Computed values

Formula, Space group, Method, Calculated energy band gap [eV]
RhTe6I3, R-3c, r2SCAN+D4, 1.2